Calculated properties

Calculations on tetragonal FeMnPt$_{4}$Ni$_{4}$ (No. 99) with PET-OMat-S (machine-learned potential) (remark: not the ground state) yield a formation energy of -0.15 eV per atom.

Calculations on Mg3MnO4 (Cmmm) with r2SCAN+rVV10 yield a formation energy of -2.74 eV per atom.

With PBEsol+SOC, we obtain for rhombohedral SmTlTe$_{2}$ (No. 166) a density of states within about 0.2 eV of the Fermi level of 2.419 states/eV per atom, a largest spin moment on one atom of 5.276 μB and a largest orbital moment on one atom, in size of 2.004 μB.

With HSE06, we obtain for rhombohedral BaSrIrMg (No. 160) (remark: doubtful) a mean Fermi velocity of 4.262 10⁵ m/s.

Calculations on trigonal Nb$_{2}$Cr$_{4}$Mo$_{3}$ (No. 164) with MS-B86bl yield a density of states within about 0.2 eV of the Fermi level of 0.528 states/eV per atom.

With PBEsol, we obtain for cubic Li$_{3}$Tl (No. 225) an elastic constant C44 of 27.96 GPa and a Poisson's ratio (Hill average) of 0.257.

Calculations on monoclinic Mg$_{2}$HfO$_{4}$ (No. 12) with PBEsol yield an onset of strong absorption (10 per μm) of 5.069 eV, a reflectance at 589 nm of 10.09 %, a refractive index at 589 nm of 1.931, an extinction coefficient at 589 nm of 0.000, a refractive index at 193 nm of 2.363 and an extinction coefficient at 193 nm of 1.052.

Calculations on MnNiS2O8 (P-3m1) with HSE12s yield a mean electron effective mass of 5.40 electron masses.

With HSE06, we obtain for orthorhombic ordered Zr$_{2}$Al$_{0.5}$In$_{0.5}$ (No. 59) a density of states within about 0.4 eV of the Fermi level of 0.740 states/eV per atom.

Calculations on triclinic ordered SnPbSe$_{0.25}$S$_{0.25}$Te$_{1.5}$ (No. 2) with r2SCAN yield a density of 7.112 g/cm³, a mean distance to the nearest neighbour of 3.088 Å, a lattice constant a of 7.764 Å, a lattice constant b of 8.951 Å, a lattice constant c of 8.952 Å and a mean distance from the Pb site to its 6 nearest neighbours of 3.211 Å.

With optPBE-vdW, we obtain for PbCdF4 (P4/mmm) a mean electron effective mass of 0.51 electron masses.

Calculations on rhombohedral In$_{2}$AlBN$_{4}$ (No. 160) with SG4 yield a volume of 11.7 Å³ per atom.